With DFT-r2SCAN, we obtain for the Ir interstitial (Ir$_\text{i}$) in baddeleyite-type HfO$_{2}$ (net spin moment: 0 μB for charge +3, 1 μB for charge +2) a mass-weighted displacement ΔQ between the charge states (+3/+2) of 4.22 amu^½ Å and a largest displacement of an atom between the charge states (+3/+2) of 0.50 Å.